Relaxed structures from a DFT study of interstitial O near the interface of HfO2/SiO2 on Si(110)

They can include metastable forms and reference structures, such as a clean host or a free molecule. Learned potentials proposed many of the starting structures, and made any amorphous part.

A periodic cell (H4Hf34O131Si122, charge -2), relaxed in HSE06:
291
Lattice="10.8885 0 0 0 11.549 0 -0.6497 0.8591 35.8661" pbc="T T T"
Si 2.425 5.862 0.23
Si 8.067 6.034 0.278
Si 1.231 7.941 0.347
Si 6.736 7.995 0.28
Si 2.598 9.9 0.262
Si 6.807 3.994 0.365
Si 7.916 10.065 0.352
Si 6.516 0.418 0.521
Si 8.14 2.068 0.524
Si 2.613 2.162 0.485
Si 1.265 0.243 0.584
Si 1.125 3.96 0.584
Si 3.955 5.979 2.121
Si 5.332 7.926 2.204
Si 3.919 9.822 2.246
Si 5.391 4.089 2.293
Si 9.37 6.007 2.285
Si 10.76 7.943 2.304
Si 9.353 9.874 2.282
Si 5.208 0.231 2.41
Si 9.457 2.113 2.44
Si 3.959 2.204 2.393
Si 10.793 0.19 2.472
Si 10.709 4.071 2.479
Si 2.614 6.003 4.138
Si 6.688 4.089 4.245
Si 8.035 6.015 4.217
Si 1.214 7.911 4.232
Si 6.642 7.91 4.177
Si 2.595 9.812 4.216
Si 8.019 9.825 4.222
Si 1.272 0.202 4.324
Si 6.662 0.201 4.252
Si 8.006 2.133 4.275
Si 2.566 2.176 4.28
Si 1.228 4.105 4.329
Si 5.308 4.077 6.146
Si 3.934 5.992 6.112
Si 9.38 6.003 6.148
Si 5.301 7.905 6.107
Si 3.955 9.826 6.144
Si 5.3 0.212 6.156
Si 10.743 0.206 6.174
Si 9.387 2.142 6.192
Si 3.955 2.15 6.165
Si 10.742 4.081 6.235
Si 10.762 7.909 6.166
Si 9.379 9.824 6.155
Si 1.244 0.204 8.041
Si 8.005 5.996 8.048
Si 6.625 7.901 8.037
Si 6.648 0.213 8.074
Si 2.592 2.141 8.078
Si 8.017 2.14 8.116
Si 6.655 4.062 8.071
Si 2.596 5.974 8.078
Si 1.246 7.913 8.077
Si 2.602 9.833 8.079
Si 7.992 9.819 8.072
Si 1.227 4.059 8.151
Si 9.43 6.005 9.908
Si -0.177 11.734 9.874
Si 3.906 2.143 10.025
Si 9.418 2.128 10.023
Si 5.321 4.034 10.01
Si 3.929 5.938 10.039
Si -0.123 7.928 9.979
Si 5.258 7.894 9.954
Si 3.92 9.834 10.046
Si 9.364 9.824 9.983
Si 5.281 11.757 9.985
Si -0.149 4.079 10.075
Si 2.37 2.173 11.839
Si 6.87 4.023 11.803
Si 8.096 6.002 11.791
Si 6.714 7.883 11.774
Si 1.128 11.735 11.761
Si 1.254 7.873 11.887
Si 8.05 9.823 11.946
Si 6.681 11.768 11.858
Si 8.118 2.055 11.985
Si 2.553 5.943 11.987
Si 2.531 9.85 11.986
Si 1.032 4.074 12.129
Si 5.377 4.104 13.517
Si 5.16 0.444 13.604
Si 3.841 2.35 13.576
Si 5.396 8.01 13.673
Si -0.13 11.714 13.708
Si 4.082 6.011 13.792
Si 9.283 5.991 13.794
Si -0.066 7.769 13.796
Si 4.114 9.928 13.763
Si 9.505 9.681 13.854
Si 9.213 1.888 14.125
Si 10.434 3.982 14.143
O 1.236 11.873 14.661
H 5.875 0.725 14.848
H 8.286 6.204 14.878
O 6.387 8.328 14.93
O 3.287 2.795 15.087
O 5.628 3.953 15.176
O 0.842 7.752 15.19
O 3.517 5.477 15.269
O 8.76 9.318 15.275
O 8.237 1.471 15.399
O 3.893 9.703 15.381
O 0.238 4.22 15.631
Si 4.105 4.03 15.837
Si 7.279 9.222 15.941
O 6.855 10.788 16.06
Si 1.251 11.512 16.231
O 0.453 10.111 16.303
Si 7.614 0.567 16.64
Si 0.935 8.591 16.567
Si 3.456 9.902 16.911
O 2.696 11.334 16.906
O 0.475 1.093 17.007
Si -0.162 4.476 17.176
O 2.434 8.66 17.163
O 9.367 5.349 17.311
O 7.178 8.486 17.34
O 4.03 3.901 17.407
O 6.522 1.388 17.522
O 8.78 11.621 17.631
O -0.043 8.03 17.683
O 10.393 3.123 17.974
O 1.017 5.245 17.957
O 4.529 9.931 18.109
Si 0.448 1.895 18.393
O 7.033 5.88 18.572
Si 8.612 5.731 18.675
O 1.908 2.279 18.972
Si 6.49 1.777 19.118
O 8.978 7.302 19.122
Hf 6.843 7.912 19.2
Si 10.466 7.982 19.24
O 7.29 3.138 19.327
Hf 3.642 3.686 19.35
Hf 9.061 11.1 19.52
O -0.149 0.998 19.626
Si 1.217 5.503 19.573
O 4.982 2.041 19.723
O 4.777 7.915 19.652
Si 4.239 9.489 19.678
O 2.799 5.532 19.781
O 7.689 9.607 19.863
O 7.221 0.586 19.977
O 8.967 4.955 20.045
O 0.572 6.95 19.966
O 10.354 9.422 19.957
O 2.74 9.814 20.109
O 0.531 4.316 20.409
O 5.006 4.777 20.457
Hf 6.974 4.527 20.717
O 5.238 10.119 20.77
O 6.728 6.694 20.961
Hf 1.573 1.443 21.069
O 2.969 2.937 21.103
Hf 4.478 6.628 21.431
O 8.996 11.274 21.536
Hf 6.887 10.768 21.704
O 3.137 12.03 21.782
Hf 10.075 4.595 21.898
Hf 4.545 2.115 22.028
O 3.089 7.966 21.984
O 0.691 11.191 21.976
O 6.356 3.065 22.059
O 9.572 7.43 22.105
Hf 2.473 9.99 22.139
Hf 9.975 9.43 22.257
O 8.072 5.01 22.485
O 7.792 9.155 22.533
O 5.6 12.03 22.647
O 9.405 2.856 22.712
O 3.384 5.55 22.742
O 0.975 2.164 22.796
Hf 7.761 7.087 22.809
O 0.524 5.477 22.907
O 0.944 8.776 22.923
O 5.628 7.315 23.048
Hf 10.113 0.864 23.278
Hf 1.727 6.947 23.418
O 3.733 2.913 23.709
O 3.753 10.019 23.729
Hf 7.524 2.893 23.786
O 8.191 0.963 23.868
O 9.764 10.479 23.899
O 5.947 4.64 24.457
O 6.301 10.13 24.483
Hf 3.989 4.9 24.55
Hf 4.871 8.454 24.557
Hf 4.93 11.645 24.634
Hf 1.882 2.314 24.728
O 8.306 6.695 24.744
O 3.309 7.09 24.718
O 6.037 1.833 24.829
O 0.201 1.152 25.005
O 3.096 0.815 25.242
O 2.048 4.297 25.197
O 0.607 6.763 25.256
Hf 8.19 10.573 25.495
O 7.893 3.528 25.667
Hf 7.089 5.496 26.028
O 5.762 7.045 25.958
O 9.499 9.175 26.016
Hf 9.786 7.33 26.164
O 4.603 9.242 26.372
O 8.944 12.06 26.471
O 3.816 5.439 26.635
O 5.146 11.847 26.67
Hf 6.385 2.408 26.772
Hf 1.638 5.626 26.774
O 1.568 2.127 26.892
O 7.171 10.122 27.11
Hf -0.082 12.076 27.097
O 4.366 2.662 27.169
O 8.541 6.148 27.338
Hf 3.235 0.906 27.434
O 6.184 4.352 27.445
O 2.303 7.429 27.367
O 1.774 10.979 27.366
Hf 4.326 7.452 27.494
O 0.045 4.601 27.59
O -0.089 7.313 27.947
Hf 5.464 10.158 27.989
Hf 1.548 9.103 28.335
Hf 4.327 4.281 28.41
O 6.883 1.782 28.531
O 2.379 4.595 28.462
O 3.5 9.171 28.521
O -0.379 10.456 28.498
O -0.403 1.726 28.569
Hf 0.996 3.073 28.731
O 5.823 8.334 28.811
Hf 9.78 5.748 28.975
O 4.659 6.154 29.072
O 4.359 11.635 29.056
O 2.656 1.944 29.308
O 8.206 11.455 29.658
O 8.227 4.753 29.814
Si 9.607 10.676 29.824
Si 7.397 1.255 29.956
O 0.188 4.38 30.184
O 4.718 3.4 30.335
O 1.512 8.913 30.287
O 9.121 9.268 30.365
Hf 4.175 1.275 30.617
Hf 5.425 7.32 30.566
O 8.389 2.303 30.67
O 9.761 6.825 30.657
O 6.107 1.004 30.907
O -0.36 11.463 30.915
Si 8.188 3.84 31.123
O 7.246 7.586 31.221
Si 8.805 7.971 31.228
O 4.026 8.475 31.289
Si 2.438 8.519 31.536
O 0.442 2.351 31.709
Si 0.058 3.935 31.743
Si 5.237 4.152 31.72
O 4.917 5.696 31.716
O 6.814 3.939 31.968
Si -0.155 0.899 32.144
O 1.955 7.052 32.051
O 9.41 4.151 32.181
O 3.369 11.876 32.174
O 1.118 4.679 32.724
O 4.439 3.212 32.832
O 9.125 8.402 32.775
O 2.169 9.541 32.768
O 9.34 1.09 32.955
Si 1.365 6.197 33.246
Si 2.375 11.084 33.159
O 0.931 11.81 33.153
O -0.078 6.676 33.782
Si 9.653 7.731 34.101
Si 4.381 3.123 34.444
Si 8.999 1.155 34.509
O 2.338 6.354 34.571
O 2.82 11.025 34.752
O 8.186 2.499 34.945
O 8.472 6.945 34.897
O 8.196 11.35 34.925
O 5.069 1.756 35.01
O 2.848 3.111 34.964
O 5.138 4.458 34.997
H 5.176 8.825 34.965
O -0.599 8.877 35.065
O -0.496 1.255 35.284
H -0.474 4.654 35.318

A periodic cell (H4Hf34O131Si122, charge -2), relaxed in HSE06:
291
Lattice="10.8885 0 0 0 11.549 0 -0.6497 0.8591 35.8661" pbc="T T T"
Si 2.397 5.909 0.191
Si 8.035 6.051 0.327
Si 1.161 7.963 0.338
Si 6.719 8.024 0.28
Si 2.526 9.92 0.263
Si 6.763 4.032 0.4
Si 7.884 10.106 0.351
Si 6.476 0.458 0.505
Si 2.601 2.197 0.464
Si 1.232 0.29 0.58
Si 8.094 2.11 0.556
Si 1.11 3.992 0.553
Si 3.918 6.008 2.106
Si 5.304 7.949 2.196
Si 3.878 9.84 2.237
Si 5.346 4.113 2.31
Si 9.346 6.025 2.315
Si 10.722 7.966 2.311
Si 9.323 9.904 2.283
Si 5.172 0.249 2.397
Si 3.926 2.223 2.389
Si 10.769 0.218 2.475
Si 9.436 2.143 2.451
Si 10.702 4.096 2.465
Si 2.591 6.02 4.135
Si 6.636 0.216 4.243
Si 8.01 6.028 4.239
Si 1.189 7.927 4.234
Si 6.619 7.926 4.17
Si 2.574 9.826 4.222
Si 7.996 9.842 4.226
Si 1.249 0.215 4.328
Si 7.983 2.149 4.284
Si 2.544 2.188 4.283
Si 1.209 4.119 4.326
Si 6.66 4.104 4.255
Si 3.916 5.999 6.111
Si 5.285 7.911 6.102
Si 5.285 0.217 6.159
Si 10.726 0.21 6.183
Si 9.368 2.145 6.2
Si 3.938 2.154 6.168
Si 5.289 4.082 6.158
Si 10.726 4.084 6.236
Si 9.364 6.008 6.164
Si 10.746 7.915 6.176
Si 3.939 9.832 6.151
Si 9.361 9.83 6.162
Si 6.616 7.898 8.027
Si 1.233 0.199 8.051
Si 6.636 0.208 8.081
Si 2.584 2.134 8.087
Si 8.007 2.134 8.128
Si 6.645 4.058 8.08
Si 2.584 5.969 8.082
Si 7.996 5.992 8.066
Si 1.235 7.911 8.088
Si 2.593 9.83 8.095
Si 7.983 9.816 8.083
Si 1.216 4.053 8.152
Si 9.427 5.993 9.925
Si 5.25 7.882 9.937
Si 10.708 11.72 9.89
Si 3.906 2.127 10.034
Si 9.413 2.112 10.035
Si 5.322 4.02 10.022
Si 3.926 5.923 10.041
Si -0.126 7.916 9.998
Si 9.358 9.81 10
Si 5.281 11.741 10.002
Si -0.153 4.063 10.08
Si 3.913 9.821 10.068
Si 6.711 7.861 11.745
Si 6.881 3.999 11.812
Si 8.101 5.984 11.814
Si 1.128 11.713 11.779
Si 2.376 2.148 11.852
Si 1.257 7.852 11.907
Si 6.685 11.739 11.879
Si 8.126 2.026 12.005
Si 2.556 5.922 11.992
Si 2.533 9.831 12.023
Si 8.058 9.792 11.974
Si 1.037 4.049 12.131
Si 5.385 4.077 13.52
Si 5.168 0.411 13.634
Si 3.853 2.32 13.589
Si 5.391 7.99 13.634
Si -0.106 11.675 13.742
Si 4.091 5.984 13.794
Si 9.296 5.963 13.819
Si -0.033 7.728 13.839
Si 4.119 9.9 13.815
Si 9.534 9.638 13.888
Si 10.446 3.947 14.148
Si 9.223 1.847 14.151
O 1.276 11.803 14.678
O 6.47 8.335 14.8
H 5.889 0.677 14.879
H 8.303 6.169 14.907
O 3.299 2.773 15.096
O 5.642 3.929 15.177
O 0.893 7.699 15.222
O 3.533 5.455 15.275
O 8.809 9.28 15.319
O 8.219 1.426 15.399
O 3.987 9.662 15.446
O 0.289 4.184 15.618
Si 4.121 4.008 15.844
Si 7.301 9.149 15.921
O 6.888 10.712 16.107
O 0.515 10.042 16.334
Si 1.305 11.444 16.252
Si 1.008 8.53 16.61
Si 7.624 0.519 16.66
O 2.747 11.28 16.94
O 0.515 1.025 17.008
Si 3.536 9.861 16.983
Si -0.118 4.415 17.166
O 7.119 8.276 17.229
O 2.51 8.613 17.203
O 9.408 5.277 17.3
O 4.055 3.875 17.413
O 6.509 1.309 17.547
O 8.819 11.644 17.639
O 0.034 7.965 17.729
O 10.416 3.059 17.943
O 1.045 5.175 17.977
O 4.614 9.927 18.181
Si 0.465 1.834 18.385
O 7.087 5.738 18.578
Si 8.666 5.605 18.687
O 1.93 2.249 18.948
Si 6.493 1.688 19.148
O 9.032 7.178 19.129
Hf 6.904 7.799 19.132
O 7.295 3.052 19.344
Si 10.501 7.9 19.275
Hf 3.668 3.624 19.352
Hf 8.965 11.032 19.526
O -0.125 0.973 19.64
Si 1.246 5.42 19.594
O 7.773 9.484 19.58
O 4.981 1.976 19.748
O 4.878 7.911 19.725
O 2.831 5.488 19.782
Si 4.423 9.515 19.786
O 7.226 0.533 20.036
O 0.605 6.862 20.013
O 10.385 9.329 20.013
O 9.018 4.817 20.052
O 2.879 9.697 20.159
O 0.58 4.213 20.427
O 5.035 4.721 20.45
Hf 6.999 4.438 20.725
O 6.773 6.595 20.94
O 5.409 10.137 20.89
Hf 1.54 1.481 21.041
O 2.963 2.93 21.114
Hf 4.534 6.558 21.39
O 9.01 11.173 21.546
O 3.091 11.997 21.647
Hf 10.086 4.381 21.916
Hf 4.511 2.006 22.03
O 0.678 11.198 22.008
O 6.312 3.004 22.104
Hf 2.461 9.999 22.098
O 9.657 7.34 22.164
O 3.305 7.979 22.25
Hf 9.981 9.341 22.211
Hf 6.934 10.836 22.157
O 7.856 9.028 22.416
O 8.122 4.922 22.464
O 3.321 5.5 22.654
O 0.914 2.165 22.787
O 9.308 2.707 22.779
Hf 7.812 6.991 22.768
O 0.973 8.698 22.807
O 0.452 5.338 22.945
O 5.409 12.009 22.859
O 5.676 7.124 23.044
Hf 10.117 0.788 23.208
Hf 1.634 6.845 23.354
O 8.039 0.731 23.63
O 3.699 10.072 23.647
O 3.678 2.8 23.727
Hf 7.428 2.751 23.853
O 9.793 10.418 23.889
O 6.478 10.146 24.182
Hf 4.569 8.259 24.277
Hf 3.911 4.739 24.434
O 5.894 4.595 24.476
O 8.254 6.635 24.738
O 3.149 6.907 24.745
Hf 1.867 2.233 24.808
Hf 4.877 11.375 24.86
O 0.114 1.169 24.996
O 6.044 1.679 24.991
O 1.969 4.229 25.15
O 0.627 6.791 25.215
Hf 8.208 10.534 25.349
O 3.131 0.751 25.414
O 7.827 3.501 25.656
O 4.543 9.478 25.867
Hf 6.948 5.564 26.003
O 5.642 7.177 25.953
O 9.458 9.122 25.973
Hf 9.768 7.283 26.096
O 8.747 12.118 26.353
O 3.858 5.193 26.468
Hf 1.823 5.732 26.692
Hf 6.339 2.372 26.848
O 1.57 2.117 26.909
O 5.203 11.798 26.904
O 7.147 10.037 26.983
Hf -0.284 0.706 27.074
O 8.517 6.182 27.312
O 1.393 11.088 27.286
O 2.491 7.544 27.438
O 4.395 2.58 27.476
O 6.272 4.333 27.49
O 0.147 4.779 27.505
Hf 4.436 8.195 27.451
Hf 3.179 12.181 27.608
O -0.075 7.468 27.882
O 3.281 9.828 28.035
Hf 1.374 9.197 28.171
Hf 4.391 4.48 28.302
Hf 6.199 10.818 28.413
O 10.341 2.007 28.474
O 2.426 4.701 28.459
O 10.202 10.63 28.471
O 6.86 1.489 28.588
Hf 1.047 3.15 28.633
O 4.827 6.486 28.801
Hf 9.828 5.807 28.892
O 5.634 8.954 28.968
O 4.428 11.73 29.293
O 2.479 1.833 29.392
O 8.278 4.804 29.728
Si 9.5 10.753 29.893
O 7.935 11.362 29.882
Si 7.314 1.343 30.143
O 0.206 4.424 30.13
O 1.525 9.031 30.114
O 4.65 3.534 30.294
Hf 5.383 7.437 30.467
O 9.225 9.33 30.498
O 8.391 2.39 30.65
O 9.792 6.867 30.604
Hf 4.06 1.459 30.694
O -0.503 11.673 30.875
O 7.25 7.636 31.001
O 6.046 1.248 31.098
Si 8.201 3.959 31.07
Si 8.806 7.964 31.203
O 3.94 8.534 31.19
Si 2.362 8.627 31.427
O 4.879 5.82 31.603
Si 0.065 4.034 31.696
Si 5.211 4.273 31.657
O 0.417 2.451 31.78
O 6.803 4.091 31.869
O 1.83 7.194 31.985
O 9.411 4.27 32.13
Si -0.229 1.021 32.164
O 3.292 12.049 32.263
O 2.099 9.666 32.636
O 1.137 4.785 32.658
O 4.444 3.341 32.806
O 8.968 8.299 32.794
O 9.259 1.196 32.965
O 0.82 11.844 33.144
Si 1.334 6.301 33.198
Si 2.291 11.172 33.15
O -0.117 6.697 33.773
Si 9.586 7.708 34.12
Si 4.373 3.194 34.42
Si 8.95 1.227 34.529
O 2.316 6.468 34.515
O 2.725 11.028 34.736
O 2.837 3.159 34.939
O 8.168 11.406 34.929
O 5.06 1.82 34.978
O 8.138 2.566 34.969
O 5.119 4.522 35.001
O 8.456 6.9 34.957
H 5.171 8.837 34.956
O 10.22 8.888 35.046
O -0.533 1.323 35.283
H -0.496 4.665 35.297
